LiLa2AuO2Te2 (P-4m2) by HSE06 hybrid DFT => calculated smallest direct gap 2.204 eV, hole mass (harmonic mean over directions) 0.416 m_e
Sr8Pt2PdAu (P-1) by GAM => calculated band gap 0.0 eV
WNi2Ag (P4/mmm) by MACE-MPA-0 (machine-learned potential) => formation energy 0.1 eV/atom
Y2ScCu3 (P4/mmm) by DFT (PBEsol) (remark: without LO-TO splitting) => highest zone-center phonon frequency 219 cm-1